DFT results

Task: estimate the r2SCAN meta-GGA result for Na<sub>3</sub>SiH<sub>7</sub> in P4/mbm, no. 127.
Answer: directionally averaged hole effective mass (harmonic mean) 2.803 mₑ

Q: What does r2SCAN meta-GGA give for NaCuMnSe2 in Cm (+1.6% biaxial strain in the (001) plane, other dimensions held) (remark: doubtful)?
A: The directionally averaged hole effective mass (harmonic mean) is 0.466 mₑ.

Q: What does vdW-DF-cx give for InYCl<sub>6</sub> in C2/c, no. 15 (remark: doubtful)?
A: The directionally averaged hole effective mass (harmonic mean) is 1.944 mₑ.

Task: estimate the r2SCAN meta-GGA result for Na<sub>2</sub>CN<sub>2</sub> in C2/m, no. 12 (ε<sub>biax</sub> = +2% in the (001) plane).
Answer: directionally averaged hole effective mass (harmonic mean) 2.935 mₑ, E<sub>strain</sub> 2.901 meV atom⁻¹ and half-trace of the in-plane stress tensor (compression negative) 1.715 GPa

Task: estimate the r2SCAN meta-GGA result for Zn<sub>6</sub>CdSe<sub>7</sub> in R3m, no. 160.
Answer: directionally averaged hole effective mass (harmonic mean) 0.442 mₑ

Task: estimate the TASK result for SrBaSbCl in R3m, no. 160.
Answer: directionally averaged hole effective mass (harmonic mean) 0.894 mₑ

Task: estimate the r2SCAN meta-GGA result for Al2NbVO8 in Pmma.
Answer: directionally averaged hole effective mass (harmonic mean) 1.596 mₑ

Q: What does r²SCAN+rVV10 give for Pd<sub>2</sub>Ba<sub>2</sub>TeSeO<sub>12</sub> in C2, no. 5 (cell parameters taken from Ca<sub>2</sub>Pd<sub>2</sub>TeSeO<sub>12</sub>)?
A: The directionally averaged hole effective mass (harmonic mean) is 1.883 mₑ.

Task: estimate the WC result for Mn<sub>2</sub>GaLiO<sub>6</sub> in R3, no. 146 (ferromagnetic configuration).
Answer: directionally averaged hole effective mass (harmonic mean) 2.358 mₑ and maximum spin magnetic moment on a single atom 2.696 μB

Q: What does optB88-vdW give for monoclinic AsFCl2 in Cm (pressurized to 2 GPa)?
A: The directionally averaged hole effective mass (harmonic mean) is 1.413 mₑ.

Q: What does r²SCAN+D3(BJ) give for Kr in Fm-3m, no. 225 (P = 2 GPa) (remark: doubtful)?
A: The directionally averaged hole effective mass (harmonic mean) is 1.341 mₑ.

Q: What does DFT (PBEsol) give for GaIn<sub>2</sub>BNP<sub>3</sub> in P1, no. 1 (remark: doubtful: the gap is so narrow that the bands may be inverted)?
A: The directionally averaged hole effective mass (harmonic mean) is 0.214 mₑ.

Q: What does r2SCAN meta-GGA give for Sc<sub>4</sub>P<sub>2</sub>Se<sub>3</sub> in C2/m, no. 12?
A: The directionally averaged hole effective mass (harmonic mean) is 0.452 mₑ.

Q: What does PBEsol+D3(BJ) give for InCuBr<sub>4</sub> in C2/m, no. 12 (remark: doubtful)?
A: The directionally averaged hole effective mass (harmonic mean) is 1.540 mₑ.

Q: What does r2SCAN meta-GGA give for ordered Ga<sub>0.5</sub>Al<sub>0.5</sub>Sb in R3m, no. 160?
A: The directionally averaged hole effective mass (harmonic mean) is 0.118 mₑ.

Task: estimate the r²SCAN+D3(BJ) result for C2N2Te2 in P212121 (at 1 GPa) (remark: doubtful).
Answer: directionally averaged hole effective mass (harmonic mean) 2.575 mₑ

Q: What does SCAN give for Ca<sub>2</sub>SrBaAs<sub>2</sub>O in I4mm, no. 107?
A: The directionally averaged hole effective mass (harmonic mean) is 0.323 mₑ.

Task: estimate the r2SCAN meta-GGA result for Tl2TaSCl5 in I4mm.
Answer: directionally averaged hole effective mass (harmonic mean) 1.141 mₑ

Q: What does r2SCAN meta-GGA give for 4H-SiC (+1.2% shear, axes [1-100] and [0001])?
A: The directionally averaged hole effective mass (harmonic mean) is 0.684 mₑ, the E<sub>strain</sub> is 0.803 meV atom⁻¹ and the shear stress σ<sub>s</sub> is 2.076 GPa.
When unstrained SiC (4H, P63mc) is measured, the hole mass is 1 m_e (density-of-states).

Task: estimate the r²SCAN-L result for MoPbO<sub>4</sub> in I4<sub>1</sub>/amd, no. 141 (cell parameters taken from BaMoO<sub>4</sub>).
Answer: directionally averaged hole effective mass (harmonic mean) 0.940 mₑ

Task: estimate the DFT (PBEsol) result for Al<sub>2</sub>GeS in I-42d, no. 122 (P = 4 GPa).
Answer: directionally averaged hole effective mass (harmonic mean) 0.522 mₑ and median energy of optical transitions 3.714 eV

Task: estimate the DFT (PBEsol) result for PtFeHf<sub>2</sub>Sb<sub>2</sub> in I-42d, no. 122 (+2.4% (001) biaxial strain, out-of-plane dimension fixed) (remark: doubtful).
Answer: directionally averaged hole effective mass (harmonic mean) 0.402 mₑ

Task: estimate the r²SCAN+D4 result for C<sub>10</sub>H<sub>24</sub>Cu<sub>2</sub>N<sub>4</sub>O<sub>8</sub> in P-1, no. 2 (remark: not the ground state; doubtful).
Answer: directionally averaged hole effective mass (harmonic mean) 3.517 mₑ

Q: What does SCAN+rVV10 give for LaFCl<sub>2</sub> in R3m, no. 160?
A: The directionally averaged hole effective mass (harmonic mean) is 1.123 mₑ.

Q: What does r2SCAN meta-GGA give for ordered Hg<sub>0.25</sub>Zn<sub>0.75</sub>Se<sub>0.125</sub>S<sub>0.125</sub>Te<sub>0.75</sub> in Cm, no. 8?
A: The directionally averaged hole effective mass (harmonic mean) is 0.174 mₑ.

Q: What does r²SCAN-L give for Ag<sub>5</sub>LaTe<sub>4</sub> in C2/m, no. 12?
A: The directionally averaged hole effective mass (harmonic mean) is 0.133 mₑ.

Q: What does r2SCAN meta-GGA give for LuSeO3F in P-1 (-1% biaxial strain in the (001) plane)?
A: The directionally averaged hole effective mass (harmonic mean) is 1.996 mₑ, the E<sub>strain</sub> is 2.057 meV atom⁻¹ and the half-trace of the in-plane stress tensor (compression negative) is -1.438 GPa.

Task: estimate the mBEEF result for CuSiO<sub>3</sub> in Pmma, no. 51 (-2.4% (001) biaxial strain, out-of-plane dimension fixed) (remark: not the ground state; doubtful).
Answer: directionally averaged hole effective mass (harmonic mean) 2.018 mₑ

Q: What does MGGAC give for Ge<sub>2</sub>Bi<sub>2</sub>Se<sub>5</sub> in Cm, no. 8?
A: The directionally averaged hole effective mass (harmonic mean) is 0.426 mₑ.

Task: estimate the r2SCAN meta-GGA result for Al<sub>2</sub>SrO<sub>4</sub> in P2<sub>1</sub>, no. 4 (ε<sub>biax</sub> = -1.5% in the (100) plane) (remark: doubtful).
Answer: directionally averaged hole effective mass (harmonic mean) 6.415 mₑ

Q: What does DFT (PBEsol) give for RbBrF2 in R-3m (on the lattice of CsBrF2) (remark: doubtful)?
A: The directionally averaged hole effective mass (harmonic mean) is 3.845 mₑ.

Q: What does rev-vdW-DF2 give for SnBr<sub>2</sub> in Pnma, no. 62 (remark: doubtful)?
A: The directionally averaged hole effective mass (harmonic mean) is 0.857 mₑ.